First-principles data

[r2SCAN] Sn₃AgCa₂ (Cm, #8): elastic stiffness C46 = -8.8 GPa
[r2SCAN] Ir₂RhHf (P4/mmm, #123): elastic stiffness C11 = 426 GPa, elastic stiffness C12 = 193 GPa, elastic stiffness C13 = 218 GPa, elastic stiffness C33 = 408 GPa, elastic stiffness C44 = 202 GPa, elastic stiffness C66 = 198 GPa
[r2SCAN] Sc2Zr (C2/c): elastic stiffness C11 = 123 GPa, elastic stiffness C12 = 46.2 GPa, elastic stiffness C13 = 34.9 GPa, elastic stiffness C22 = 120 GPa, elastic stiffness C23 = 39.1 GPa, elastic stiffness C33 = 114 GPa
[r²SCAN+rVV10] BaAgTaS4 (P21/m): elastic stiffness C46 = -2.1 GPa
[r2SCAN] HfCrAgS₄ (Imma, #74): elastic stiffness C11 = 118 GPa, elastic stiffness C12 = 52.5 GPa, elastic stiffness C13 = 66.2 GPa, elastic stiffness C22 = 146 GPa, elastic stiffness C23 = 68.8 GPa, elastic stiffness C33 = 101 GPa
[r2SCAN] FeRuAl2 (P2/m): elastic stiffness C44 = 113 GPa, elastic stiffness C55 = 80.0 GPa, elastic stiffness C66 = 123 GPa, elastic stiffness C15 = 34.0 GPa, elastic stiffness C25 = -1.5 GPa, elastic stiffness C35 = 15.9 GPa
[r2SCAN] Ag₂MgCa (P4/mmm, #123): elastic stiffness C11 = 67.6 GPa, elastic stiffness C12 = 45.3 GPa, elastic stiffness C13 = 39.3 GPa, elastic stiffness C33 = 87.8 GPa, elastic stiffness C44 = 25.2 GPa, elastic stiffness C66 = 41.6 GPa
[r2SCAN] SnTiAs (P4/nmm, #129): elastic stiffness C11 = 124 GPa, elastic stiffness C12 = 75.4 GPa, elastic stiffness C13 = 21.3 GPa, elastic stiffness C33 = 102 GPa, elastic stiffness C44 = 35.2 GPa, elastic stiffness C66 = 56.3 GPa
[r2SCAN] SrSiF (R3̄m, #166): elastic stiffness C11 = 129 GPa, elastic stiffness C12 = 45.1 GPa, elastic stiffness C13 = 33.9 GPa, elastic stiffness C33 = 106 GPa, elastic stiffness C44 = 44.2 GPa, elastic stiffness C14 = 9.9 GPa
[r2SCAN] Rh₃MnAs₄ (Pm, #6): elastic stiffness C11 = 215 GPa, elastic stiffness C12 = 93.5 GPa, elastic stiffness C13 = 93.4 GPa, elastic stiffness C22 = 174 GPa, elastic stiffness C23 = 70.9 GPa, elastic stiffness C33 = 180 GPa
[r2SCAN] chalcopyrite TlCuS2 (I-42d): elastic stiffness C11 = 82.1 GPa, elastic stiffness C12 = 56.2 GPa, elastic stiffness C13 = 55.2 GPa, elastic stiffness C33 = 81.6 GPa, elastic stiffness C44 = 34.5 GPa, elastic stiffness C66 = 33.4 GPa
[r2SCAN] VWP4 (Cm): elastic stiffness C46 = 23.5 GPa
[r²SCAN+U] V₅Ca₃O₁₂ (C2/c, #15): elastic stiffness C11 = 234 GPa, elastic stiffness C12 = 81.5 GPa, elastic stiffness C13 = 82.3 GPa, elastic stiffness C22 = 212 GPa, elastic stiffness C23 = 106 GPa, elastic stiffness C33 = 221 GPa
[r2SCAN] MnCu₆Y₄S₁₀ (P1̄, #2): elastic stiffness C44 = 43.3 GPa, elastic stiffness C55 = 36.5 GPa, elastic stiffness C66 = 46.5 GPa, elastic stiffness C14 = 4.4 GPa, elastic stiffness C15 = 3.5 GPa, elastic stiffness C16 = 0.8 GPa
[r²SCAN+U] MoZrCa₂O₆ (P2₁/c, #14): elastic stiffness C44 = 88.8 GPa, elastic stiffness C55 = 70.7 GPa, elastic stiffness C66 = 105 GPa, elastic stiffness C15 = 1.7 GPa, elastic stiffness C25 = -0.4 GPa, elastic stiffness C35 = 3.8 GPa
[r2SCAN] YNi4In8 (I4/mmm): elastic stiffness C11 = 170 GPa, elastic stiffness C12 = 78.4 GPa, elastic stiffness C13 = 58.0 GPa, elastic stiffness C33 = 160 GPa, elastic stiffness C44 = 37.4 GPa, elastic stiffness C66 = 44.2 GPa
[r2SCAN] Ti₈GeSb₂ (C2/m, #12): elastic stiffness C11 = 214 GPa, elastic stiffness C12 = 68.1 GPa, elastic stiffness C13 = 63.6 GPa, elastic stiffness C22 = 214 GPa, elastic stiffness C23 = 91.4 GPa, elastic stiffness C33 = 187 GPa
[r2SCAN] Ru5PdAl6 (Immm): elastic stiffness C44 = 128 GPa, elastic stiffness C55 = 112 GPa, elastic stiffness C66 = 122 GPa
[r2SCAN] Ta₂Zr₄C₅ (C2/m, #12): elastic stiffness C11 = 409 GPa, elastic stiffness C12 = 105 GPa, elastic stiffness C13 = 131 GPa, elastic stiffness C22 = 452 GPa, elastic stiffness C23 = 125 GPa, elastic stiffness C33 = 414 GPa
[r2SCAN] Pd₂LaBaP₂ (P3̄m1, #164): elastic stiffness C11 = 160 GPa, elastic stiffness C12 = 81.6 GPa, elastic stiffness C13 = 46.0 GPa, elastic stiffness C33 = 133 GPa, elastic stiffness C44 = 34.1 GPa, elastic stiffness C14 = -1.1 GPa
[r2SCAN] Rh₆WTa (P4/mmm, #123): elastic stiffness C11 = 548 GPa, elastic stiffness C12 = 135 GPa, elastic stiffness C13 = 215 GPa, elastic stiffness C33 = 473 GPa, elastic stiffness C44 = 208 GPa, elastic stiffness C66 = 129 GPa
[r2SCAN] Fe3Ni2Pt4 (C2/m): elastic stiffness C44 = 127 GPa, elastic stiffness C55 = 70.5 GPa, elastic stiffness C66 = 98.3 GPa, elastic stiffness C15 = 34.7 GPa, elastic stiffness C25 = 9.2 GPa, elastic stiffness C35 = -19.6 GPa
[r²SCAN+rVV10] C₂H₆ONCl (P2₁/m, #11): elastic stiffness C11 = 43.6 GPa, elastic stiffness C12 = 3.9 GPa, elastic stiffness C13 = 25.3 GPa, elastic stiffness C22 = 22.0 GPa, elastic stiffness C23 = 7.0 GPa, elastic stiffness C33 = 51.2 GPa
[r2SCAN] WN (Pm3̄m, #221): elastic stiffness C11 = 843 GPa, elastic stiffness C12 = 140 GPa, elastic stiffness C44 = 192 GPa
[r²SCAN+rVV10] La₆Sb₃TeSe₂ (C2/m, #12): elastic stiffness C44 = 67.3 GPa, elastic stiffness C55 = 27.2 GPa, elastic stiffness C66 = 23.8 GPa, elastic stiffness C15 = 20.8 GPa, elastic stiffness C25 = -10.3 GPa, elastic stiffness C35 = -8.0 GPa
[r²SCAN+U] FeK₃O₃ (C2/m, #12): elastic stiffness C46 = 5.9 GPa
[r²SCAN+U] NbFeF₆ (P1̄, #2): elastic stiffness C24 = -16.3 GPa, elastic stiffness C25 = 1.1 GPa, elastic stiffness C26 = 4.2 GPa, elastic stiffness C34 = 0.0 GPa, elastic stiffness C35 = -0.3 GPa, elastic stiffness C36 = 1.6 GPa
[r2SCAN] In₂Cu₂Mg (Pmmn, #59): elastic stiffness C11 = 149 GPa, elastic stiffness C12 = 31.8 GPa, elastic stiffness C13 = 61.7 GPa, elastic stiffness C22 = 138 GPa, elastic stiffness C23 = 48.0 GPa, elastic stiffness C33 = 131 GPa
[r2SCAN] Al₅AuCo₄ (P4/mmm, #123): elastic stiffness C11 = 284 GPa, elastic stiffness C12 = 106 GPa, elastic stiffness C13 = 127 GPa, elastic stiffness C33 = 241 GPa, elastic stiffness C44 = 101 GPa, elastic stiffness C66 = 125 GPa
[r2SCAN] Cu₃CaP₂ (C2/m, #12): elastic stiffness C44 = 48.2 GPa, elastic stiffness C55 = 60.4 GPa, elastic stiffness C66 = 45.7 GPa, elastic stiffness C15 = -21.7 GPa, elastic stiffness C25 = 2.2 GPa, elastic stiffness C35 = 0.3 GPa
[r2SCAN] Sn₂Co₃ (R3̄m, #166): elastic stiffness C11 = 205 GPa, elastic stiffness C12 = 96.2 GPa, elastic stiffness C13 = 52.8 GPa, elastic stiffness C33 = 198 GPa, elastic stiffness C44 = 60.7 GPa, elastic stiffness C14 = -11.5 GPa
[r2SCAN] SnCoTh (P6̄2m, #189): elastic stiffness C11 = 171 GPa, elastic stiffness C12 = 70.4 GPa, elastic stiffness C13 = 98.3 GPa, elastic stiffness C33 = 188 GPa, elastic stiffness C44 = 63.9 GPa